Calculated properties

Formula  Space group  Case  Functional  Remark  Result
La in place of Zr paired with a vacancy of O at the 180° domain wall on (100) in polar orthorhombic (Pca21) ZrO2  -  with the tetragonal pattern reversed and the polar layers in register, charge +1, defect at (0, 0, 0) and (0.25, -0.25, -0.25) of the non-polar parent's cell, 3-fold O site, one defect per 51 Å² of wall  HSE06 on r2SCAN+rVV10 geometries  not checked against measurements; uncorrected for its images' field, which can attract the wall  magnitude of the defect energy difference between the two domains 0.084 eV
amorphous indium-gallium oxide (3:1 In:Ga)  -  O atom (bonded to 2 In and 1 Ga; 1.77 Å from the defect) at interstitial H (charge -1; as a hydroxyl; nearest metals In at 2.6 Å, In at 2.8 Å, In at 2.8 Å, In at 2.9 Å and Ga at 3.0 Å)  HSE06 on r2SCAN geometries  such values missed their lab check; a learned potential made the glass; the structure isn't a minimum in HSE06; it may ionize in a larger cell; metals trap two of the electrons, and in HSE06 such forms are almost never as stable as charge +1; includes a lasting rearrangement of the glass  ¹⁷O quadrupolar coupling constant C_Q 5.21 MHz
Zr₂Si  I4/mcm, No. 140  (101) top surface, current in that plane and perpendicular to [11-1], single crystal with fully diffuse surfaces  r2SCAN + a Boltzmann size-effect model  not checked against measurements; its bulk resistivity comes from a calculation that missed its lab check  square-wire resistivity at 295 K and 5 nm linewidth 86.4 μΩ-cm; square-wire resistivity at 295 K and 10 nm linewidth 56.9 μΩ-cm; square-wire resistivity at 295 K and 20 nm linewidth 42.1 μΩ-cm
amorphous 4:1:1 indium-gallium-zinc oxide  -  O atom (bonded to 3 In and 1 Zn at 1.95 to 2.25 Å), defect-free, quenched sample 1  DFT (r2SCAN)  such values missed their lab check; a learned potential made the glass  ¹⁷O quadrupolar coupling constant C_Q -1.86 MHz; quadrupole asymmetry parameter η 0.40
diamond cubic Si  Fd3̄m, No. 227  Sb–vacancy pair, charge -2, spin 1/2, about D3d symmetry, nucleus: Si with 4 Si at 2.36 Å, 3.84 Å from the atom with the most spin, mean of 6 alike  hybrid DFT (HSE06)  probably depends on the cell's size; sensitive to the k-mesh; rough, as it's sensitive to the k-mesh; the isotropic part lacks core polarization  ²⁹Si A-tensor principal component of least magnitude -4.20 MHz; ²⁹Si A-tensor principal component of second-largest magnitude -4.27 MHz; largest-magnitude principal value of the ²⁹Si hyperfine tensor -4.63 MHz
aqueous-phase oxidation of GeH(SiH₃)₂-SiH₃ (a model cluster for SiGe) with H₂O₂ at the Ge-Si bond  -  3 further explicit waters, etchant at 1 mol/L, one-step oxidation  r2SCAN-D4/SMD//B3LYP-D4  this method missed its lab check; the change with temperature is unreliable; ωB97M-V's barriers for Ge and SiGe are far above those from measured etch rates  decadic logarithm of the Eyring–Polanyi rate per bond in s⁻¹ at 80 °C with etchant at 1 mol dm⁻³ -1.8
LuCu2Si2  I4/mmm  r2SCAN structure  hybrid DFT (HSE06)  -  ρλ along the a axis at constant λ 18.2 ×10⁻¹⁶ Ω m²; (ρ₀λ)_c, constant mean free path 18.9 ×10⁻¹⁶ Ω m²; ρλ (constant λ, from direction-averaged σ) 18.4 ×10⁻¹⁶ Ω m²
reaction Ru(tmm)(CO)3* → Ru(CH2C(CH)CH2)(CO)3* + H* on Al-terminated RuAl(100) precovered with 1.9 tmm per nm²  -  1.61 nm² cell, tmm: trimethylenemethane  harmonic transition-state theory on r2SCAN+rVV10//rev-vdW-DF2  the same calculation in rev-vdW-DF2 missed its lab check on clean surfaces' barriers; any barrier to entering the layer is left out; may be too fast, as any rise to the separated fragments isn't counted  log10(sr) at 300 °C, with sr the reactive sticking coefficient without blocking by the layer -1.3
gaseous SF3Br  -  name: bromotrifluorosulfur  ωB97X-D3(BJ)  -  Hirshfeld charge of the sulfur atom 0.43 e; least positive fluorine partial atomic charge (Hirshfeld) -0.19 e; most positive stockholder (Hirshfeld) charge of any F atom -0.07 e; Hirshfeld charge of the bromine atom 0.03 e
LiRh2Ge  Fm-3m  r2SCAN structure  LAK + Boltzmann transport with a constant mean free path  the same calculation in r2SCAN missed its lab check  Hall carrier density at 295 K from the absolute value of the average Hall coefficient 2.08 ×10²² cm⁻³; Hall mobility μH at 295 K per nanometer of mean free path 2.71 cm2/V·s
clean (100)-oriented TiN surface  -  Si atom (bonded to 4 F, and to N of the surface) of intact adsorbed SiF4, coverage 0.86 per nm²  r2SCAN on r2SCAN+rVV10 geometries  -  Bader charge on Si in the ground state 3.23 e; Bader charge on Si in the core-hole state, including the charge of the hole 3.18 e; adsorbate Bader electron gain in the core-hole state (overstates charge transfer) 0.81
low-density amorphous InGaZnO₄ (5.53 g/cm³)  -  O atom (bonded to 1 In, 1 Ga and 1 Zn; 3.06 Å from the defect) at an O vacancy (charge +2; the missing O was bonded to 1 In, 1 Ga and 1 Zn; nearest metals Ga at 1.8 Å, Zn at 1.8 Å, In at 2.2 Å, Zn at 2.8 Å and Zn at 3.3 Å)  DFT (r2SCAN)  such values missed their lab check; a learned potential made the glass  ¹⁷O quadrupolar coupling constant C_Q 4.36 MHz; quadrupole asymmetry parameter η 0.47
a (001) superlattice of rutile TiO2 and HfO2  -  7 and 1 cation planes in turn, stress-free, space group Pmna  r2SCAN+rVV10  not checked against measurements  mean titanium–ligand distance 1.953 Å; length of the shortest bond to any titanium atom 1.880 Å; Ti effective coordination number 5.9; maximum atomic displacement of Ti relative to its ideal position 0.14 Å; mean hafnium–ligand distance 2.062 Å; length of the shortest bond to any hafnium atom 2.054 Å
HfO2  Pca21  interstitial Ar  r2SCAN with HSE06 band edges  the carriers may be the host's own; a lower state may be missing; a charge may not be stable; the host's gap may be too narrow; the carriers probably lie mostly on the host's atoms; the guest may have taken a host atom's site  (3+/2+) CTL above the VBM 0.55 eV; (3+/2+) CTL below the CBM 5.53 eV
RuCp2 adsorbed on W(110), with half a layer of O in threefold hollows (2×1)  -  coverage 0.88 per nm², intact  r2SCAN+rVV10  -  Bader net charge on the adsorbed molecule or its fragments 0.08 e; Δφ upon adsorption -0.68 eV
fluorosilicate glass (SiOF) with 7 atomic percent fluorine (model composition Si₃₆F₈O₆₈)  -  reaction Si-O + HF → Si-F + H-O of one molecule with one Si-O bond, at one 1.62 Å bond picked as typical, with the attacked Si bonded to 4 O, and the leaving O to 2 Si at an angle of 150° to the bond, with the molecule beside it, before it reacts  r2SCAN+rVV10  the glass is a bond-switching model  r(Si_attacked–O_leaving) 1.64 Å; distance between the attacked Si and the F of the molecule 3.58 Å; interatomic distance between the reacting molecule's F and the migrating H 0.96 Å; separation between the departing oxygen and the hydrogen being transferred 1.64 Å